Calculated properties

Formula & Symmetry & Method & p-type conductivity mass at 600 K and a doping level of 10²⁰ cm⁻³ [mₑ] & Constant-relaxation-time thermoelectric power for 10²⁰ holes/cm³ at 600 K [uV/K] & Thermoelectric power factor (PF) anisotropy ratio, best/worst axis, with electron doping optimized for the best axis (T = 600 K) & Peak σS² along the most favourable axis relative to σS² along the least favourable axis at equal p-type doping (600 K) & n-type N$_v$*K* at 600 K and a carrier density of 10²⁰ cm⁻³ & p-type N$_v$*K* at 600 K and a carrier density of 10²⁰ cm⁻³ \\
\hline
3R-zirconium(II) chloride & - & Boltzmann transport at a constant relaxation time (r²SCAN's bands fitted to HSE06's, with spin-orbit coupling) & 0.69 & 254 & 1.1 & 90.2 & 4.5 & 3.6 \\
Sr2PtH4 & I4/mmm & Boltzmann transport at a constant relaxation time (r²SCAN's bands fitted to HSE06's, with spin-orbit coupling) & 0.54 & 184 & 135.4 & 1000 & 12.5 & 2.2 \\